Calculated properties

formula	system	method	remark	result
an O vacancy in amorphous In-Ga-Zn oxide (In:Ga:Zn = 3:1:2)	168-atom sample no. 6	r2SCAN + transition-state theory	a learned potential made the glass; not checked against measurements; corrected for the glass's own relaxation; a lower path may be missing	log10 D (cm²/s) at 100 °C, q = +2 -18.9; log10 D (cm²/s) at 200 °C, q = +2 -15.0; log10 D (cm²/s) at 300 °C, q = +2 -12.5; log10 D (cm²/s) at 400 °C, q = +2 -10.7
an O vacancy in amorphous In-Ga oxide (In:Ga = 2:1)	180-atom sample no. 8	r2SCAN + transition-state theory	a learned potential made the glass; not checked against measurements; the highest saddle's energy is only estimated	log10 D (cm²/s) at 100 °C, q = +2 -15.7; log10 D (cm²/s) at 200 °C, q = +2 -13.0; log10 D (cm²/s) at 300 °C, q = +2 -11.3; log10 D (cm²/s) at 400 °C, q = +2 -10.0
interstitial H in amorphous In-Ga-Zn oxide (In:Ga:Zn = 2:1:1)	171-atom sample no. 4	HSE06 + transition-state theory with r2SCAN prefactors	a learned potential made the glass; the activation energy is too high, to judge by measurements	log10 D (cm²/s) at 100 °C, q = +1 -16.2; log10 D (cm²/s) at 200 °C, q = +1 -13.4; log10 D (cm²/s) at 300 °C, q = +1 -11.6; log10 D (cm²/s) at 400 °C, q = +1 -10.3
vacant O site in amorphous In–Ga–Zn oxide (In:Ga:Zn = 1:2:1)	N = 171 atoms, sample 3	HSE06 + transition-state theory with r2SCAN prefactors	a learned potential made the glass; not checked against measurements; the highest saddle's energy is only estimated; corrected for the glass's own relaxation	log D (base 10, D in cm²/s) at 100 °C with EF pinned at the CBM and trapping in the 0 charge state -22.8; log D (base 10, D in cm²/s) at 200 °C with EF pinned at the CBM and trapping in the 0 charge state -18.4; log D (base 10, D in cm²/s) at 300 °C with EF pinned at the CBM and trapping in the 0 charge state -15.6; log D (base 10, D in cm²/s) at 400 °C with EF pinned at the CBM and trapping in the 0 charge state -13.5
an O vacancy in amorphous InGaZnO4 of low density (5.53 g/cm³)	168-atom sample no. 7	HSE06 (relaxed in HSE06) + transition-state theory with r2SCAN prefactors	a learned potential made the glass; not checked against measurements	log10 D (cm²/s) at 100 °C, q = +2 -23.6; log10 D (cm²/s) at 200 °C, q = +2 -18.7; log10 D (cm²/s) at 300 °C, q = +2 -15.6; log10 D (cm²/s) at 400 °C, q = +2 -13.4
interstitial H in amorphous In-Ga-Zn oxide (In:Ga:Zn = 1:3:2)	168-atom sample no. 8	r2SCAN + transition-state theory	a learned potential made the glass; the activation energy is too high, to judge by measurements	log D (base 10, D in cm²/s) at 100 °C with EF pinned at the CBM and trapping in the -1 charge state -17.0; log D (base 10, D in cm²/s) at 200 °C with EF pinned at the CBM and trapping in the -1 charge state -13.7; log D (base 10, D in cm²/s) at 300 °C with EF pinned at the CBM and trapping in the -1 charge state -11.6; log D (base 10, D in cm²/s) at 400 °C with EF pinned at the CBM and trapping in the -1 charge state -10.1
amorphous gallium zinc oxide (Ga:Zn = 1:5 in atomic ratio) with interstitial hydrogen	N = 150 atoms, sample 1	HSE06 (relaxed in HSE06) + transition-state theory with r2SCAN prefactors	a learned potential made the glass; the activation energy is too high, to judge by measurements	log10 D (cm²/s) at 100 °C, q = +1 -19.8; log10 D (cm²/s) at 200 °C, q = +1 -15.7; log10 D (cm²/s) at 300 °C, q = +1 -13.0; log10 D (cm²/s) at 400 °C, q = +1 -11.2
oxygen vacancy in amorphous Ga2O3	N = 180 atoms, sample 4	HISS + transition-state theory with r2SCAN prefactors	a learned potential made the glass; not checked against measurements; corrected for the glass's own relaxation; a lower path may be missing	log D (base 10, D in cm²/s) at 100 °C with EF pinned at the CBM and trapping in the 0 charge state -39.9; log D (base 10, D in cm²/s) at 200 °C with EF pinned at the CBM and trapping in the 0 charge state -31.5; log D (base 10, D in cm²/s) at 300 °C with EF pinned at the CBM and trapping in the 0 charge state -26.0; log D (base 10, D in cm²/s) at 400 °C with EF pinned at the CBM and trapping in the 0 charge state -22.1